Task: estimate the r2SCAN+rVV10 result for a shorted capacitor of polar (Pca21) Hf0.5Zr0.5O2 (001) between Ti-ended TiN(111) electrodes (8 cation planes thick, ordered alloy, rock-salt TiN strained to fit the film, abrupt single-domain model, polarization counted from cubic fluorite, with Nb in place of all the outermost cations and 1/2 O added for each outermost cation at its top interface, polarized away from the top interface, at the interface that the polarization points away from) (remark: not checked against measurements; the film became distorted at an interface; the film reconstructed here).
Answer: areal density of contacts between oxygen in the film and titanium in the electrode 34.1 per nm², min. contact length (film O to electrode Ti) 2.01 Å, avg. contact length, film O to electrode Ti 2.12 Å, areal density of contacts between niobium in the film and titanium in the electrode 22.7 per nm², min. contact length (film Nb to electrode Ti) 2.71 Å and avg. contact length, film Nb to electrode Ti 3.14 Å